CaPd5Sc4 (101) surface (P4/mmm, No. 123), Sc termination above Pd by r2SCAN -> outward relaxation of surface Sc atoms relative to the slab center -0.22 Å